* Ba2MgP2 [Cmc21]: PET-OMat-S (machine-learned potential) bulk modulus 36 GPa
* YRh$_{2}$Zn$_{2}$ [P4/mbm, No. 127], (1 0 0) face, 10.8 Å thin film: r2SCAN meta-GGA surface energy σ 1.88 J/m²
* Sc$_{2}$Zr$_{3}$Ni$_{2}$ [C2/m, No. 12], (0 0 1) face, 15.0 Å thin film: r2SCAN meta-GGA work function Φ 3.12 eV
* In3Ga4AlSb8 [Pm], Se substituting for Sb (site 1 of 8), 1 in 16: GGA-PBEsol (remark: doubtful) ΔE$_{sub}$ -0.33 eV
* CuO [P42/mmc], Te substituting for Cu, 1 in 16: GGA-PBEsol ΔE$_{sub}$ 0.61 eV
* CaAg$_{2}$TeSe$_{4}$ [Imma, No. 74], (1 1 0) face, 14.1 Å thin film: r2SCAN+rVV10 calculated bandgap energy 0.00 eV
* Ag2V3S6Se [P-62m]: GGA-PBEsol electronic DOS in a window of about ±0.4 eV centered on the Fermi energy 0.454 states/eV per atom
* Ni$_{6}$AuAg$_{3}$Sn$_{2}$ [P3m1, No. 156]: N12 formation energy per atom 0.00 eV atom⁻¹
* Mg$_{9}$InSn$_{2}$ [P4/mmm, No. 123], H$_{i}^{0}$ center, supercell of 24 atoms: r2SCAN meta-GGA maximum change in position of a host atom 0.027 angstrom
* Cs$_{2}$Pt$_{2}$NiSe$_{4}$ [Fmmm, No. 69]: HSE12s calculated bandgap energy 2.12 eV
* ordered AgGaS$_{0.5}$Te$_{1.5}$ [C2, No. 5], S$_{Te}^{0}$ center (site 1 of 2), 32-atom simulation cell, with respect to the elemental phases: DFT-LDA (remark: doubtful: it includes the strain energy of another functional's geometry) defect formation energy -0.05 eV
* Nb8V2Mo, (100) film, about 8 Å thick (on the ordered crystal's own axes), with Ti for the outermost V: mBEEF electronic DOS in a window of about ±0.2 eV centered on the Fermi energy 1.216 states/eV per atom
* CeO [Fm-3m]: r2SCAN+D3(BJ) electronic DOS in a window of about ±0.2 eV centered on the Fermi energy 0.963 states/eV per atom, Fermi velocity averaged over the Fermi surface 2.067 10⁵ m/s
* Y$_{2}$NiGe$_{3}$ [P6/mmm, No. 191], Fe$_{Ni}$ center, 1 out of 4: SCAN+rVV10 (remark: doubtful) total spin magnetic moment of the cell 2.01 μB
* Au$_{3}$SbBi$_{2}$ [Cmcm, No. 63], (1 0 0) face, 6.8 Å thin film: GGA-PBEsol surface energy σ 0.60 J/m²
* Ta$_{2}$WMoO$_{11}$ [R3m, No. 160], two-dimensional crystal, 1-layer: HLE17 CBM effective mass 0.68 m0